First-principles data

Formula & Space group & Method & Electron band mass [m₀] \\
\hline
SrAl2TiO6 & No. 121 & DFT (r2SCAN) & 1.41 \\